compound	symmetry	method	compression modulus [GPa]
Ti₄NO	No. 10	PBEsol	193